| compound | system | method | remark | effective correlation energy U [eV] |
|---|---|---|---|---|
| substitutional nitrogen impurity (N_O) in an amorphous oxide of In and Ga in the atomic ratio 1:2 | O site, originally CN = 3 with r(O–Ga) = 1.88, 1.91, 1.95 Å | r2SCAN | a learned potential made the glass; not checked against measurements, and a related check on crystals missed; a single hole may be bound too weakly; one site in one model | 0.19 |
| N_O defect in amorphous InGaZnO4 with a low mass density of 5.24 g cm⁻³ | O site, first coordination shell in the undefected structure: 2 Ga (1.81, 1.86 Å) + 1 Zn (2.00 Å) | HSE06 | a learned potential made the glass; not checked against measurements, and a related check on crystals missed; a single hole may be bound too weakly; one site in one model; includes a lasting rearrangement of the glass | 1.38 |